1. In2Y6ON in Fm-3m: r²SCAN position of the reflectivity dip 500 nm, reflectance at the local minimum of the reflection spectrum 50 %
2. InAu3Ca4 in Pmmm: r²SCAN position of the reflectivity dip 430 nm, reflectance at the local minimum of the reflection spectrum 35 %
3. Sn3Y2Sb in I4_1/amd: r²SCAN position of the reflectivity dip 440 nm, reflectance at the local minimum of the reflection spectrum 47 %
4. GaLaSrGe in Amm2: r²SCAN position of the reflectivity dip 660 nm, reflectance at the local minimum of the reflection spectrum 43 %
5. ZnRh3Sc2 in P-3m1: r²SCAN position of the reflectivity dip 400 nm, reflectance at the local minimum of the reflection spectrum 37 %
6. GdBa2O4 in I4/mmm: r²SCAN position of the reflectivity dip 490 nm, reflectance at the local minimum of the reflection spectrum 3 %
7. Ga2Zn2ScTh in P-3m1: r²SCAN position of the reflectivity dip 430 nm, reflectance at the local minimum of the reflection spectrum 46 %
8. IrV2C in R3m: r²SCAN position of the reflectivity dip 500 nm, reflectance at the local minimum of the reflection spectrum 61 %
9. Zr2Te2Se in P-3m1: r2SCAN+rVV10 position of the reflectivity dip 470 nm, reflectance at the local minimum of the reflection spectrum 40 %
10. Co2Zr4Hf3 in C2/m: r²SCAN position of the reflectivity dip 410 nm, reflectance at the local minimum of the reflection spectrum 50 %
11. SnNiDy in P-62m: r²SCAN position of the reflectivity dip 480 nm, reflectance at the local minimum of the reflection spectrum 43 %
12. BiCaO3 in R-3: r²SCAN position of the reflectivity dip 410 nm, reflectance at the local minimum of the reflection spectrum 13 %
13. InAuSr in P-62m: r²SCAN position of the reflectivity dip 400 nm, reflectance at the local minimum of the reflection spectrum 42 %
14. YMgGa in P-62m: r²SCAN position of the reflectivity dip 410 nm, reflectance at the local minimum of the reflection spectrum 52 %
15. Sc2Mg2Ag3 in R-3m: r²SCAN position of the reflectivity dip 420 nm, reflectance at the local minimum of the reflection spectrum 44 %
16. Zn3CuNi2 in P4/mmm: r²SCAN position of the reflectivity dip 400 nm, reflectance at the local minimum of the reflection spectrum 38 %
17. Zn16PtZr2 in R3m: r²SCAN position of the reflectivity dip 510 nm, reflectance at the local minimum of the reflection spectrum 48 %
18. AlEr2 in Pnma: r²SCAN position of the reflectivity dip 430 nm, reflectance at the local minimum of the reflection spectrum 47 %
19. MoMnInC in P-3m1: r²SCAN position of the reflectivity dip 440 nm, reflectance at the local minimum of the reflection spectrum 44 %
20. ZrTiMo in Imma: r²SCAN position of the reflectivity dip 690 nm, reflectance at the local minimum of the reflection spectrum 59 %
21. Ca6MgIn5 in Cmmm: r²SCAN position of the reflectivity dip 580 nm, reflectance at the local minimum of the reflection spectrum 54 %
22. Zn2La4O in I4/mmm: r²SCAN position of the reflectivity dip 650 nm, reflectance at the local minimum of the reflection spectrum 55 %
23. AgMgSrBa in F-43m: r²SCAN position of the reflectivity dip 650 nm, reflectance at the local minimum of the reflection spectrum 30 %
24. Au6CuBa2Si in R-3m: r²SCAN position of the reflectivity dip 560 nm, reflectance at the local minimum of the reflection spectrum 46 %